{"compound": "HfSSe", "system": "isolated sheet, +0.8% uniaxial strain along the shortest lattice vector", "method": "HSE06@PBE", "computed minimum direct band gap [eV]": 2.510}
{"compound": "tetragonal LiNiO2", "space_group": "P4/mmm", "system": "using the LiTiO2 cell parameters", "method": "DFT (PBEsol)", "DOS within ~0.2 eV of EF [states/eV per atom]": 0.777, "mean Fermi speed [10⁵ m/s]": 3.240, "spin polarization around the Fermi energy [%]": -19.60, "Hill shear modulus [GPa]": 73.96, "Hill Young's modulus EH [GPa]": 182.8, "C11 [GPa]": 179.3}